Computed values

InGa6P7 in R3m by r2SCAN+D3(BJ)-ATM -> cell volume per atom 21 Å^3/atom